Simulation summary

1. orthorhombic scandium rhodium germanide (ScRhGe2) (Pnma, no. 62): DFT-r2SCAN net magnetic moment μ 0.00 Bohr magnetons per atom
2. C6H6NBr3 (P21/m): r2SCAN+D4 net magnetic moment μ 0.00 Bohr magnetons per atom
3. orthorhombic indium iridium sulfide (InIr3S5) (Pmn2_1, no. 31): DFT-r2SCAN calculated density 9.19 g/cm^3, decomposition energy (negative if stable) 123 meV atom⁻¹, atomisation energy per atom 4.70 eV per atom
4. tetragonal Ce-Pt-In compound Ce2PtIn8 (P4/mmm, no. 123): DFT-r2SCAN volume per atom 24.8 A^3/atom
5. tetragonal Cs-Ca-Bi compound CsCaBi (P4/nmm, no. 129): DFT-r2SCAN net magnetic moment μ 0.00 Bohr magnetons per atom
6. monoclinic H3IMn2O3 (P2_1/m, no. 11): r2SCAN+U (U by linear response) energy gap at the r²SCAN+U level with its own on-site U and no intersite V 3.34 eV
7. TmNiSb (F-43m): DFT-PBE (remark: 4f levels left out) calculated lowest direct bandgap 1.15 eV
8. monoclinic sodium tin selenide (Na2SnSe3) (C2/m, no. 12): r2SCAN+rVV10 volume per atom 24.1 A^3/atom